Crystal & Space group & Case & Method & Frequency of the lowest Γ-point optical mode (negative values denote imaginary frequencies) [cm-1] \\
\hline
NaLiZrSe3 & C2/m, No. 12 & +0.8% biaxial strain in the (001) plane & HSE06 hybrid DFT & 55.21 \\
ZrAlC2 & P4/mmm, No. 123 & - & BEEF-vdW & 103.3 \\